When TaIrSi (F-43m) is calculated with r²SCAN, the formation enthalpy is -0.84 eV per atom.